Calculated properties

r²SCAN predicts that TeO2F2 (space group I41md) has a magnetic moment of 0.00 Bohr magnetons per atom. r2SCAN+rVV10 gives In3BiTe6 (space group P21/m, no. 11) an atomic volume of 35.3 Å3/atom. r2SCAN+rVV10 predicts that Mg2NiP2 (space group Cmmm) has a magnetic moment of 0.00 Bohr magnetons per atom. HSE06 gives W3Se5S5 (space group P21, no. 4) a computed direct band gap of 1.61 eV. r2SCAN+rVV10 predicts that In2SbTe2 (space group Pm, no. 6) has a computed bandgap of 0.99 eV. r²SCAN gives the (111) surface of Th4NiN3 (space group Cmcm, no. 63) (spin-restricted) a γ_surf of 1.18 J m⁻². r²SCAN gives Fe16Ti3Zr4Sc (space group R3m, no. 160) an atomic volume of 14.3 Å3/atom. r2SCAN+rVV10 gives SnCr2Se5 (space group C2/m, no. 12) a formation energy of -0.65 eV per atom. r²SCAN gives Pt6HfSc (space group R-3m, no. 166) a ρ of 18.14 g/cm^3, a decomposition energy (negative if stable) of 28 meV atom⁻¹, a crystal binding energy relative to isolated atoms of 6.68 eV per atom and a DOS(EF) of 0.57 per eV per atom. r2SCAN+rVV10 predicts that CoMgTe3 (space group P21, no. 4) (remark: the magnetic order is undecided) has a largest local moment of 1.33 μB, a spontaneous magnetization of 0.10 T, a magnitude of the spin polarization at the Fermi level of 97 % and an energy gain of the FM state over the most stable alternative spin configuration of 0.0 meV per magnetic atom. r²SCAN predicts that CuPtLi2 (space group F-43m, no. 216) has a magnetic moment of 0.00 Bohr magnetons per atom. r²SCAN gives SnGe2 (space group P-1, no. 2) a formation energy of 0.03 eV per atom.